Q: What does PBEsol on HSE06 geometries give for a vacancy on the oxygen sublattice in ZrSiO$_4$ (I4$_1$/amd, tetragonal) (charge +1, spin 1/2, about Cs symmetry, nucleus: O with 1 Si at 1.66 Å and 2 Zr at 2.16 to 2.27 Å, 3.92 Å from the atom with the most spin) (remark: this charge is never the stable one)?
A: The ¹⁷O isotropic hyperfine coupling constant is -4.43 MHz, the anisotropic ¹⁷O hyperfine coupling constant b (A∥ = a + 2b) is -1.30 MHz and the integrated spin magnetization in the atom's Voronoi volume is 0.030 electrons.

Q: What does HSE06//r2SCAN+rVV10 give for initially bare amorphous InGaZnO4, after replacing 7.7 O per nm² by S (1.16 nm² cell) (remark: a rebuilt layer, which a real surface needn't reach; one patch of a glass that a learned potential made; the slab may be too thin)?
A: The change in the vacuum level from the unmodified surface, with potentials aligned deep in the slab is 0.57 eV.

Q: What does r2SCAN+rVV10 give for the band of the C-C stretch of CH bonded to two C and Ru (mixed with the bend of CH bonded to two C and Ru; the higher in wavenumber of 2 such; 4 modes per cell) at the reacting site after the step RuCp2 → C10H9Ru* + H* (RuCp2 dissociates at a C-H bond of a ring) on Ir(111) with fcc-site O at one-quarter-monolayer coverage in a (2×2) arrangement (1.0 nm² supercell) (remark: not checked against measurements; the product may have lower forms)?
A: The I$_{IR}$ per cell (E ⊥ surface) is 4.2 km/mol.

Task: estimate the r2SCAN-D4//ωB97X-D3(BJ) result for the gas-phase conversion of SiBr$_2$(NH$_2$)$_2$ to SiBr(NH$_2$)$_3$ via protonolysis by NH$_3$ with release of HBr.
Answer: enthalpy change from reactants to products at 298 K 27.1 kJ/mol

Q: What does G₀W₀@r2SCAN + r2SCAN relaxation energies give for aluminum in an interstitial position in polar orthorhombic HfO$_2$ (Pca2$_1$, orthorhombic) (remark: a lower state may be missing; a charge may not be stable; the host's gap may be too narrow; the carriers probably lie mostly on the host's atoms; not converged with the cell's size; not checked against measurements)?
A: The (-2/-3) charge transition level above the VBM is 5.66 eV.

Q: What does HSE06 give for a pair made of an aluminum atom occupying an yttrium lattice site and a nitrogen atom occupying an oxygen lattice site in cubic Y$_2$O$_3$ (charge +2, spin 1/2, on the Y site with 6 O at a mean 2.28 Å, about C1 symmetry, nucleus: O with 1 Al at 1.81 Å and 3 Y at 2.30 to 2.45 Å, 2.73 Å from the atom with the most spin)?
A: The ¹⁷O isotropic hyperfine coupling constant is -3.99 MHz, the anisotropic ¹⁷O hyperfine coupling constant b (A∥ = a + 2b) is -2.31 MHz, the e²qQ/h for ¹⁷O is -1.95 MHz, the η is 0.25, the integrated spin magnetization in the atom's Voronoi volume is 0.013 electrons and the s-projected spin magnetization within the atom's PAW sphere is 0.001 electrons.

Task: estimate the optB88-vdW on rev-vdW-DF2 geometries result for an ordered monolayer of the carboxylic acid C8H8O2 (R-COOH → RCOO* + ½ H2, R = benzyl) on clean Mo(110) (molecules packed at 3.58 per nm², 1 to a cell) (remark: not checked against measurements; a carboxylate has bent over, and binds through its carbon too).
Answer: energy change per molecule on reaction of the gas with the uncoated surface (negative if energy is released) -2.87 eV

Task: estimate the rev-vdW-DF2 on r2SCAN+rVV10 geometries result for the reaction Ta-N + HBr → Ta-Br + H-N of one molecule with one Ta-N bond in glassy Ta$_3$N$_5$ (one typical site: 2.12 Å bond, attacked Ta with 6 N neighbors, leaving N with 4 Ta neighbors, angles to the bond 88°, 99° and 171°) (remark: barely checked against measurements; a learned potential made the glass; other bonds change too; probably about 0.2 eV too low, to judge by coupled cluster on molecules; the search is unsure in glasses with a metal; leaves out any barrier to the bond's final parting).
Answer: TS energy (relative to the isolated molecule and bare glass) 4.04 eV and activation energy E$_a$ from the lowest-energy pre-reaction state at the bond 0.26 eV

Task: estimate the r2SCAN+rVV10 result for the reaction O-GaEt2* + H2 → O-GaHEt* + C2H6 (co-reactant's ligand exchange; following O-H* + GaEt3 → O-GaEt2* + C2H6; the grafted Ga is bonded to one O and one OH of the surface) on α-cristobalite SiO$_2$(101) surface with 4.9 single silanol groups/nm² (1.63 nm² surface cell) (remark: charges from the smooth valence density).
Answer: QTAIM charge on the reacting Ga atom at the transition state 1.44 e and QTAIM charge on the reacting C atom at the transition state -0.39 e

Task: estimate the r2SCAN+rVV10 result for the reaction O-H* + O-Mg(OH)* → (O)2Mg* + H2O (condensation; following O-H* + MgCp2 → O-Mg(C5H5)* + CpH and then O-Mg(C5H5)* + H2O → O-Mg(OH)* + CpH; the grafted Mg is bonded to one O and two OH of the surface) on hydroxylated α-Al$_2$O$_3$(0001), with 15.3 bridging OH per nm² (1.37 nm² surface cell) (remark: not checked against measurements).
Answer: energy of reaction including desorption of the gaseous product 1.40 eV, reaction energy with the products still adsorbed 0.29 eV and E$_{des}$ of the gas-phase product 1.11 eV

Task: estimate the r2SCAN + T-matrix and Boltzmann transport result for Rh on C's site in 4H-SiC (P63mc) (4H polytype, quasi-cubic (k) C site, charge -1, Rh relaxed off the site, no free-carrier scattering, 1e20 defects/cm³) (remark: this method missed its lab check on dopants that give free carriers; the defect's scattering is probably a little low).
Answer: in-plane (⊥ c) lattice thermal conductivity at 300 K 148 W/mK and κ$_L$ ∥ c at 300 K 132 W/mK

Task: estimate the PBEsol (partly with r2SCAN force constants) + T-matrix and Boltzmann transport result for interstitial Fe in AlSb (F-43m) (charge +1, 3 unpaired electrons, no free-carrier scattering) (remark: the same calculation in r2SCAN missed its lab check on dopants that give free carriers; the defect's scattering is probably a little low; leaves out scattering by the defect's spin or reorientation; sensitive to a small gap between the defect's levels).
Answer: defect density threshold for 10% suppression of κ$_{ph}$ at T = 300 K 8.5e+18 per cm³ and defect density threshold for 50% suppression of κ$_{ph}$ at T = 300 K 1.3e+20 per cm³

Task: estimate the PBEsol (partly with r2SCAN force constants) + T-matrix and Boltzmann transport result for Co on In's site in bixbyite In2O3 (Ia-3) (S6-symmetric In site, charge +1, 1 unpaired electron, no free-carrier scattering, 1e20 defects/cm³) (remark: the same calculation in r2SCAN missed its lab check on dopants that give free carriers; the defect's scattering is probably a little low; leaves out scattering by the defect's spin or reorientation; the change in the bonds probably reaches beyond the atoms calculated; sensitive to a small gap between the defect's levels).
Answer: lattice thermal conductivity κ$_L$ at 300 K including only the force-constant perturbation of the defect 12.1 W/mK

Task: estimate the HSE06//r2SCAN+rVV10 result for initially bare diamond(100), with symmetric dimers (2×1), after adsorbing 4.0 Cl per nm² (1.01 nm² cell) (remark: r2SCAN+rVV10 missed its lab check on level shifts; r2SCAN+rVV10's magnetism here may be an artefact).
Answer: highest occupied state of the slab's upper half relative to the vacuum level -6.43 eV and local LUMO energy in the slab's upper half (vacuum level as zero) -3.79 eV

Task: estimate the HSE06 on r2SCAN+rVV10 geometries result for monoclinic (P21/c) Hf0.5Zr0.5O2 (clamped to the polar phase's (011) plane at -1% biaxial strain, in its own lowest orientation, one quasi-random Hf16Zr16O64 cell) (remark: not checked against measurements).
Answer: shift of the highest occupied level from its position in the polar Pca2_1 film, using anion alignment -0.09 eV and CBO with respect to the polar Pca21 film, aligned at the anions -0.18 eV

Task: estimate the r2SCAN+rVV10 result for Mo_Si near the a-SiO$_2$/monolayer MoS$_2$ interface (4-coordinated site (all O) in amorphous SiO$_2$, 5.3 Å away from interface 2) (remark: one site in one model; shallow levels aren't counted).
Answer: q$_{stable}$ at E$_F$ = E$_V$(monolayer MoS$_2$) 1 e and most stable charge state for E$_F$ at the CBM of single-layer MoS$_2$ 0.00 e